First-principles data

compound & space group & method & spectral extent of optical hyperbolicity [eV] & average interband ε₂ between 800 and 2500 nm \\
\hline
In$_4$CuPtSr$_2$ & Amm2, No. 38 & r2SCAN & 0.00 & 32 \\
Al$_2$Cu$_3$Pd$_4$ & P$\bar{3}$m1, No. 164 & r2SCAN & 0.00 & 40 \\
Ni$_3$Si & P6$_3$/mmc, No. 194 & r2SCAN & 0.00 & 38 \\
Pd$_7$Ca$_3$P$_2$ & Cmmm, No. 65 & r2SCAN & 0.00 & 30 \\
Co$_2$Mn & Cmmm, No. 65 & r2SCAN & 0.00 & 38 \\
YPd3Al2 & P63/mmc & r2SCAN & 0.00 & 34 \\
GaNi$_5$As$_2$ & Immm, No. 71 & r2SCAN & 0.00 & 44 \\
AlPt$_2$ & Pmma, No. 51 & r2SCAN & 0.00 & 37 \\
Al$_3$Zn$_4$AgSr$_2$ & P$\bar{4}$m2, No. 115 & r2SCAN & 0.00 & 34 \\
Sn$_2$Zr$_8$Sb & C2/m, No. 12 & r2SCAN & 0.00 & 39 \\
AlFeSc & Imma, No. 74 & r2SCAN & 0.00 & 35 \\
IrLaSbO & P4/nmm, No. 129 & r2SCAN & 0.40 & 5.5 \\
ThAg$_3$Br$_2$Cl$_6$ & C2/m, No. 12 & r2SCAN+rVV10 & 0.30 & 1.6 \\
HfYGe$_4$ & Amm2, No. 38 & r2SCAN & 0.00 & 38 \\
AuPd$_{14}$Zr & P4/mmm, No. 123 & r2SCAN & 0.00 & 54 \\
Pt$_2$MgSr$_2$ & Immm, No. 71 & r2SCAN & 0.00 & 22 \\